As measured, O2 S1 (phase not stated) has a density of 1.9 g/cm³.
Task: estimate the r2SCAN meta-GGA result for O2 S1 (space group Aea2).
Answer: theoretical density 1.93 g cm⁻³, ΔE vs. competing phases -45 meV/atom and atomisation energy per atom 3.92 eV/atom

Q: What does RPBE give for Mo2 Nb1 O8 (001) (space group C2/m)?
A: The ΔE_H (RPBE) is 0.32 eV.